compound	case	functional	remark	result
glassy Hf₂Si₂O₅N₂	reaction Si-O + NH3 → Si-NH2 + H-O of one molecule with one Si-O bond, on average for 3 bonds taken as representative	rev-vdW-DF2 on r2SCAN+rVV10 geometries	the same calculation in r2SCAN+rVV10 missed its lab check on reaction energies; a learned potential made the glass; the search is unsure in glasses with a metal; at some sites it includes a lasting rearrangement of the glass	reaction energy relative to the gas-phase molecule and the pristine glass (negative = exothermic) 1.23 eV
elementary step AlClF* + * → AlCl* + F* on Ni₂Al₃(101̄1) with Al termination	-	RPBE//rev-vdW-DF2	this method puts whole depositions too far uphill	reaction energy E_rxn, non-interacting separate adsorbates -0.45 eV
glassy Nb₂O₅	reaction Nb-O + CH3OH → Nb-OCH3 + H-O of one molecule with one Nb-O bond, lowest identified by screening such bonds	r2SCAN+rVV10	this method missed its lab check on reaction energies; a learned potential made the glass; the search is unsure in glasses with a metal; the attacked bond doesn't fully break	reaction energy relative to the gas-phase molecule and the pristine glass (negative = exothermic) -0.85 eV
reaction Ir(CH2CHCH2)(CH2CCH2)* → Ir(CH2CHCH2)* + CH2CCH2* on Si-terminated IrSi(011) (axes b < a < c) precovered with 15.3 Si per nm²	in-plane cell area 1.57 nm²	optB88-vdW//rev-vdW-DF2	this method puts whole depositions too far uphill; the surface itself rearranges; an adsorbed state may be short-lived; the layer is metastable	reaction energy E_rxn, non-interacting separate adsorbates -1.49 eV
HF* → F* + H* on F-precovered Rh(111) (11.9 F atoms/nm²)	in-plane cell area 1.01 nm²	r2SCAN+rVV10//rev-vdW-DF2	not checked against measurements; an adsorbed state may be short-lived; the slab's lower magnetic state isn't used	reaction energy E_rxn, non-interacting separate adsorbates 2.19 eV
conversion of adsorbed Al(CH₃)₂Cl and adsorbed NiCl₂ into adsorbed Al(CH₃)₂Cl₂ and adsorbed NiCl on Al-terminated NiAl(100)	-	optB88-vdW//rev-vdW-DF2	this method puts whole depositions too far uphill	reaction energy E_rxn, non-interacting separate adsorbates 0.28 eV
Ir(CH₂CHCH₂)₃* → Ir(CH₂CHCH₂)₂(CH₂CHCH)* + H* on Ir(100)	-	optB88-vdW//rev-vdW-DF2	this method puts whole depositions too far uphill	reaction energy E_rxn, non-interacting separate adsorbates -3.63 eV
amorphous Ga2O3	reaction Ga-O + HBr → Ga-Br + H-O of one molecule with one Ga-O bond, at one 1.96 Å bond picked for a low transition state, with the attacked Ga bonded to 5 O, and the leaving O to 3 Ga at angles of 95° and 106° to the bond	r2SCAN on r2SCAN+rVV10 geometries	the same calculation in r2SCAN+rVV10 missed its lab check on reaction energies; a learned potential made the glass; other bonds change too; the search is unsure in glasses with a metal; the molecule falls apart with no barrier; includes a lasting rearrangement of the glass	reaction energy relative to the gas-phase molecule and the pristine glass (negative = exothermic) -0.42 eV
reaction CH4* → CH3* + H* on Si-terminated tetragonal MoSi2(112) precovered with 6.5 CH3 per nm²	in-plane cell area 1.24 nm²	r2SCAN+rVV10//rev-vdW-DF2	not checked against measurements; the surface itself rearranges; the layer rearranges into a higher form than its reference, and a lower one may exist; an adsorbed state may be short-lived; the layer has a lower arrangement that the search missed; may include a further rebuilding of the surface	reaction energy E_rxn, non-interacting separate adsorbates 0.79 eV
otherwise uncovered (101̄0) surface of InN	reaction Ga(CH3)2* → GaCH3* + CH3* (decomposition of an adsorbed fragment; the group's CH3 moves to a surface In atom that is three or more bonds from its site, and its Ga atom bonds to a surface N atom that is two bonds from its site) at two bonded surface atoms (In-H and N-Ga(CH3)2), A = 1.61 nm² per surface cell	r2SCAN+rVV10	not checked against measurements	energy of reaction -0.05 eV; reaction energy to the product, at the best site found -0.55 eV
sp²-bonded amorphous phase of BN	reaction B-N + HCl → B-Cl + H-N of one molecule with one B-N bond, lowest identified by screening such bonds	r2SCAN on r2SCAN+rVV10 geometries	the same calculation in r2SCAN+rVV10 missed its lab check on reaction energies; the glass is a bond-switching model	reaction energy relative to the gas-phase molecule and the pristine glass (negative = exothermic) -2.20 eV
(110) facet of NiF₂	ligand transfer F* + AlCl(CH3)2 → Cl* + AlF(CH3)2, which hands Cl to a top Ni atom (originally bonded to 5 F), surface area of 1.20 nm² per cell	RPBE//r2SCAN+rVV10	not checked against measurements; the ligand ends on another atom	reaction energy at infinite separation of both reactants and products -0.47 eV
Si(110) whose top-layer Si atoms each carry one H	etch step (*Si)Si(OH)3 + OH(g) → *Si• + Si(OH)4(g) (OH• breaking the last Si-Si back bond; once the site has reacted with 2 H2O), surface area of 1.25 nm² per cell	HSE06-D3(BJ)//r2SCAN+rVV10	not checked against measurements	reaction energy at infinite separation of both reactants and products -4.18 eV
the reaction TiCpCl3* → Ti(cyclo[CCHCHCHCH])Cl3* + H* on Si/Ti-terminated C54-TiSi2(131) (axes a < b < c)	-	optB88-vdW//rev-vdW-DF2	this method puts whole depositions too far uphill; an adsorbate's ring lies on the surface, and has nearly left its metal; close to its periodic image, so may depend on the cell's size	reaction energy E_rxn, non-interacting separate adsorbates 0.06 eV
the reaction SiBr3I* → SiBr2I* + Br* on Si-terminated Mo5Si3(110)	-	optB88-vdW//rev-vdW-DF2	not checked against measurements	reaction energy E_rxn, non-interacting separate adsorbates -1.82 eV
bond-breaking step CH₃CH₂OH* → CH₃CHOH* + hydrogen adatom on ruthenium (0001) with a preadsorbed CO density of 9.8 nm⁻²	in-plane cell area 1.02 nm²	rev-vdW-DF2	not checked against measurements; includes a transfer of charge that depends on the cell, and is probably overstated	reaction energy E_rxn, non-interacting separate adsorbates 0.26 eV
the reaction Al(N(CH3)2)2(Cp)* → Al(N(CH3)2)(Cp)* + N(CH3)2* on Al/Ru-terminated RuAl(110)	-	RPBE//rev-vdW-DF2	this method puts whole depositions too far uphill; an adsorbate's ring lies on the surface, and has nearly left its metal	reaction energy E_rxn, non-interacting separate adsorbates 0.57 eV
reaction Hf(CpH)(NH2)Cl2* → Hf(CpH)(NH2)Cl* + Cl* on Hf/N-terminated HfN(100)	-	rev-vdW-DF2	this method puts whole depositions too far uphill	reaction energy E_rxn, non-interacting separate adsorbates 0.08 eV
glassy GeS₂	reaction S-S + HBr → S-Br + H-S of one molecule with one S-S bond, lowest identified by screening such bonds	r2SCAN on r2SCAN+rVV10 geometries	the same calculation in r2SCAN+rVV10 missed its lab check on reaction energies; a learned potential made the glass	reaction energy relative to the gas-phase molecule and the pristine glass (negative = exothermic) -0.38 eV
(100) facet of LiF	ligand transfer F* + B(CH3)3 → CH3* + BF(CH3)2, which hands CH3 to a top Li atom (originally bonded to 5 F), surface area of 1.18 nm² per cell	RPBE//r2SCAN+rVV10	not checked against measurements; the ligand ends on another atom	reaction energy at infinite separation of both reactants and products 2.03 eV
bare Au(111)	etch step ClF3(g) → ClF2 (on 2 Au) + F (on 2 Au) (ClF3 breaking its Cl-F bond), 1.16 nm² cell	RPBE//r2SCAN+rVV10	not checked against measurements	reaction energy from the separated reactants to the product -1.57 eV
bare In0.5Ga0.5As(110)	etch step (*As)(*Br)GaBr2 → the surface without it + GaBr3(g) (GaBr3 leaving; once the site has reacted with 3 Br2), 1.46 nm² cell	r2SCAN+rVV10	not checked against measurements; the alloy is an ordered stand-in	reaction energy for infinitely separated products 1.12 eV
reaction Al(C2H5)3Cl* + ZrCpCl2* → Zr(C2H5)CpCl2* + Al(C2H5)2Cl* on Al-terminated D023-ZrAl3(110)	-	optB88-vdW//rev-vdW-DF2	this method puts whole depositions too far uphill; a bond is so stretched that an adsorbate may be little more than its pieces	reaction energy E_rxn, non-interacting separate adsorbates 0.01 eV
otherwise clean GaP(110)	reaction AsHC(CH3)3* → AsH* + H* + CH2C(CH3)2(g) (β-hydride elimination; the group's β H atom goes to a surface P atom that is bonded to its site) at two bonded surface atoms (Ga-AsHC(CH3)3 and P-H), 1.25 nm² cell	r2SCAN+rVV10	not checked against measurements	energy of reaction to the separated products 2.31 eV; reaction energy ΔE before by-product desorption, products adsorbed 1.75 eV; desorption energy of the gas-phase product 0.57 eV